We ran r²SCAN on monoclinic MgPbHg6Se8 (magnesium lead mercury selenide) (Pm, no. 6) (in the CdPbHg6Se8 lattice) and found that its average nearest-neighbour interatomic distance is 2.676 Å and its ⟨dNN⟩ (Mg site, 4-fold coordination) is 2.617 Å.

We ran PBEsol on Ag2SrO2 (P-3m1) (on the lattice of Na2SrO2) and found that its average nearest-neighbour interatomic distance is 2.411 Å and its ⟨dNN⟩ (Ag site, 7-fold coordination) is 2.551 Å.

When K2ZrCu2S4 (C2/m) (on the lattice of K2ThCu2S4) is calculated with HSE06, the average nearest-neighbour interatomic distance is 2.589 Å and the ⟨dNN⟩ (Zr site, 6-fold coordination) is 2.651 Å.

We ran r²SCAN on rhombohedral In3Al2P2Sb3 (R3m, no. 160) (under uniaxial strain of +2.4% in the [1-100] direction, other dimensions fixed) and found that its average nearest-neighbour interatomic distance is 2.601 Å, its shortest Al–X distance (X in the first shell) is 2.368 Å and its distance from aluminum to the furthest atom in its first coordination sphere is 2.704 Å.

When rock-salt yttrium antimonide (Fm-3m, no. 225) (in the USb lattice) is calculated with PBEsol, the average nearest-neighbour interatomic distance is 3.046 Å and the ⟨dNN⟩ (Y site, 6-fold coordination) is 3.046 Å.

When orthorhombic NiPtSe2 (nickel platinum selenide) (Pnnm, no. 58) (in the NiPdSe2 lattice) is calculated with PBEsol, the average nearest-neighbour interatomic distance is 2.473 Å and the ⟨dNN⟩ (Pt site, 8-fold coordination) is 2.615 Å.

We ran r²SCAN on tetragonal intermetallic HfAg (P4/nmm, no. 129) (strained +2.25% in shear between [100] and [001]) and found that its average nearest-neighbour interatomic distance is 2.852 Å, its shortest Ag–X distance (X in the first shell) is 2.827 Å and its distance from silver to the furthest atom in its first coordination sphere is 3.465 Å.

We ran HSE06+D3 on TiSn3SSe7 (P3m1) (+1.5% biaxial strain in the (0001) plane, other dimensions held) and found that its average nearest-neighbour interatomic distance is 2.654 Å, its shortest Se–X distance (X in the first shell) is 2.600 Å and its distance from selenium to the furthest atom in its first coordination sphere is 2.693 Å.

When Ta5WCo6 (Immm) (on the lattice of Ta5WMo6) is calculated with r²SCAN, the average nearest-neighbour interatomic distance is 2.756 Å and the ⟨dNN⟩ (Co site, 8-fold coordination) is 2.776 Å.

We ran PBEsol on hexagonal MnCrP2 (manganese chromium phosphide) (P63/mmc, no. 194) (in the MnWP2 lattice) and found that its average nearest-neighbour interatomic distance is 2.369 Å and its ⟨dNN⟩ (Cr site, 6-fold coordination) is 2.369 Å.

We ran r²SCAN on Sc3RhNi2Ge3 (Amm2) (+6.75% shear strain between [001] and [010]) and found that its average nearest-neighbour interatomic distance is 2.551 Å, its shortest Sc–X distance (X in the first shell) is 2.715 Å and its distance from scandium to the furthest atom in its first coordination sphere is 3.458 Å.

When Ag3Mn3VS8 (R-3m) (on the lattice of Ag3Mn3VSe8) is calculated with PBEsol, the average nearest-neighbour interatomic distance is 2.525 Å and the average S-site bond length (first coordination sphere) is 2.631 Å.

When Zr2N2O (I4/mmm) (+3% biaxial strain in the (100) plane, other dimensions held) is calculated with PBEsol, the average nearest-neighbour interatomic distance is 2.074 Å, the shortest N–X distance (X in the first shell) is 2.177 Å and the distance from nitrogen to the furthest atom in its first coordination sphere is 2.204 Å.

We ran r2SCAN+rVV10 on NaNCO (Cmcm) (on the lattice of AgNCO) and found that its average nearest-neighbour interatomic distance is 1.526 Å and its ⟨dNN⟩ (Na site, 2-fold coordination) is 2.490 Å.

We ran r2SCAN+D3(BJ) on orthorhombic CH3Cl3Sn (Pnma, no. 62) (strained +1.2% in shear between [001] and [010]) and found that its average nearest-neighbour interatomic distance is 1.685 Å, its shortest Sn–X distance (X in the first shell) is 2.116 Å and its distance from tin to the furthest atom in its first coordination sphere is 2.659 Å.

We ran PBEsol on tetragonal NaMnAsO4 (I-4, no. 82) (uud spin arrangement) and found that its average nearest-neighbour interatomic distance is 1.849 Å.

When 21R-SiC (R3m) (+6.75% shear strain between [1-100] and [11-20]) is calculated with r²SCAN, the average nearest-neighbour interatomic distance is 1.862 Å, the shortest Si–X distance (X in the first shell) is 1.861 Å and the distance from silicon to the furthest atom in its first coordination sphere is 1.913 Å.

When Cd5Hg2Te7 (R3m) (+3% biaxial strain in the (0001) plane, other dimensions held) is calculated with r²SCAN, the average nearest-neighbour interatomic distance is 2.881 Å, the shortest Cd–X distance (X in the first shell) is 2.875 Å and the distance from cadmium to the furthest atom in its first coordination sphere is 2.906 Å.

We ran r²SCAN on tetragonal intermetallic HfZnBi (I4/mmm, no. 139) (strained +1.5% in shear between [110] and [001]) and found that its average nearest-neighbour interatomic distance is 2.912 Å, its shortest Hf–X distance (X in the first shell) is 2.903 Å and its distance from hafnium to the furthest atom in its first coordination sphere is 3.134 Å.

We ran r²SCAN on monoclinic K3Tl3H4F2 (C2, no. 5) (in the Cs3K3H4F2 lattice) and found that its average nearest-neighbour interatomic distance is 2.274 Å and its ⟨dNN⟩ (Tl site, 6-fold coordination) is 3.003 Å.

When monoclinic ordered Nb0.3Ta0.7 (C2/m, no. 12) (in the Nb3Mo7 lattice) is calculated with r²SCAN, the average nearest-neighbour interatomic distance is 2.751 Å and the ⟨dNN⟩ (Ta site, 8-fold coordination) is 2.767 Å.

When rhombohedral LaNiO2 (lanthanum nickel oxide) (R-3m, no. 166) (in the GdNiO2 lattice) is calculated with PBEsol, the average nearest-neighbour interatomic distance is 1.877 Å and the ⟨dNN⟩ (La site, 6-fold coordination) is 2.322 Å.

We ran HSE06 on triclinic Al2TeSe2 (P1, no. 1) (in the Ga2TeSe2 lattice) and found that its average nearest-neighbour interatomic distance is 2.411 Å and its ⟨dNN⟩ (Al site, 4-fold coordination) is 2.492 Å.

We ran r²SCAN on Nb2Ni (Fmmm) (on the lattice of Nb2Pd) and found that its average nearest-neighbour interatomic distance is 2.695 Å and its ⟨dNN⟩ (Ni site, 12-fold coordination) is 2.813 Å.